Within r2SCAN+SOC, a neutral vacant Si site (Va$_\text{Si}$) in monoclinic C2 Si1 Zr4 in P2$_1$/m (28-atom cell, μ$_i$ = μ$_i$(pure element)) (remark: doubtful: it includes the strain energy of another functional's geometry) is found to have a formation energy of 2.89 eV.
An I dopant on a Te site (I$_\text{Te}$) (next to 3 Mo) in trigonal Mo1 Se2 Te2 Ti1 in P3m1 (12.5% I doping) was studied in rev-vdW-DF2, where its density of states within about 0.4 eV of the Fermi level equals 0.609 states/eV per atom.